Simulation summary

r2SCAN+rVV10 run on single Al adatom on 1.5% biaxially tensile-strained Mo(110) finished: closest Mo separation at the energetically most favourable adsorption site = 2.54 Å, adatom z coordinate at its ground-state site, with the clean surface's topmost atom at z = 0 = 1.90 Å, atoms-in-molecules (AIM) charge at the lowest-energy site = 0.55 e, Hirshfeld spin moment (absolute value) of the adsorbed atom at its global-minimum adsorption site = 0.00 μ_B